First-principles data

formula  space group  functional  result
monoclinic Rb2GeTeSe2  C2/m, monoclinic  r²SCAN+rVV10 shifted to the HSE06 gap  refractive index at long wavelengths 2.18; electronic permittivity 4.74; refractive index at 589 nm 2.36; birefringence at long wavelengths 0.260; birefringence at 589 nm 0.378; onset of direct absorption at 1 per μm 2.40 eV
BaSr2Zn3  P4/mmm  r2SCAN meta-GGA  elastic constant (C11) 45.6 GPa; elastic constant (C12) 16.9 GPa; elastic constant (C13) 16.5 GPa; elastic constant (C33) 46.0 GPa; elastic constant (C44) 19.2 GPa; elastic constant (C66) 21.1 GPa
monoclinic GdKP2O7  C2, monoclinic  r2SCAN meta-GGA  energy above hull 47 meV/atom; cohesive energy 5.70 eV/atom; density 3.95 g/cm³
triclinic Ga2MgTe3Se  P1, triclinic  r²SCAN+rVV10  electron density of states mass 0.47 m_e; effective density of conduction states at 300 K 8e+18 per cm³; distance to the next conduction band 0.08 eV; hole mass 0.75 m_e; hole density of states mass 2.6 m_e; effective density of valence states at 300 K 1e+20 per cm³